(001) C49 zirconium disilicide surface, slab thickness = 9.2 Å by GGA-PBE → ⟨dNN⟩ 2.541 angstrom, distance between the top and bottom atomic planes of the slab 7.609 angstrom, shortest interatomic distance 2.374 angstrom
(110) C1 N1 Nb1 Ti1 surface in P4/mmm, slab thickness = 8.8 Å by GGA-PBE → work function φ 3.3 eV
Al6GaBP8 in I-4m2, neutral Al-on-P antisite (next to 1 B), 32-atom cell by r²SCAN+D4 (remark: doubtful: the moment doesn't fit the electron count, so bands are partly filled on this k-mesh) → net spin magnetic moment per cell 0.667 Bohr magnetons, largest local spin magnetic moment μ_spin 0.057 Bohr magnetons
Bi2O2Se (bismuth oxyselenide) in I4/mmm, (101) surface, slab thickness = 11.2 Å by HSE06@PBE → calculated direct gap Eg,dir 2.204 eV
Au1 Cu1 Sn1, (001) thin film, about 13 Å thick, with indium in place of the outermost tin by GGA-PBEsol → work function φ 4.4 eV
Ge1 Si1 W1, (001) thin film, thickness ≈ 12 Å, indexed as {110} in the underlying tetragonal cell, Hf substituted for the outermost Ge by GGA-PBEsol → work function φ 3.7 eV
Si3 Sn1 in P21/m by r²SCAN → average DOS within approximately ±0.4 eV of the Fermi level 0.146 states/eV per atom
MnP-type NiSi in Pnma, (001) surface, 11.0 Å film by GGA-PBE → average DOS within approximately ±0.2 eV of the Fermi level 0.374 states/eV per atom
(11-20) Ge1 Mg2 Se3 surface in P-3m1, slab thickness = 7.9 Å by GGA-PBE → ⟨dNN⟩ 2.580 angstrom, distance between the top and bottom atomic planes of the slab 6.420 angstrom, shortest interatomic distance 2.543 angstrom
ilmenite-type ZnGeO3 in R-3, In substituting for Ge, 1 in 8 by GGA-PBE → energy of substitution 2.6 eV
La1 Pd5 Y1 Zn5 in P3m1, In replacing Zn (site 3 of 3), sublattice concentration 1/15 by r²SCAN → energy of substitution 0.2 eV
Nb2CAs MAX phase in P63/mmc, Ge replacing As, sublattice concentration 1/8 by GGA-PBEsol → average DOS within approximately ±0.4 eV of the Fermi level 0.351 states/eV per atom
Zr (zirconium), (111) thin film, approximately 10 Å thick by GGA-PBEsol → average DOS within approximately ±0.2 eV of the Fermi level 1.580 states/eV per atom
Bi2Sb4Se2Te7 in P1 by PBE0 → calculated largest energy gap near the Fermi level 0.946 eV, calculated highest occupied to lowest unoccupied eigenvalue gap 0.946 eV
(100) Ag3 Al1 surface in Pmmn, slab thickness = 6.9 Å by GGA-PBEsol → work function φ 4.7 eV
(100) D023 zirconium trialuminide surface, slab thickness = 4.0 Å by GGA-PBE → average DOS within approximately ±0.2 eV of the Fermi level 0.636 states/eV per atom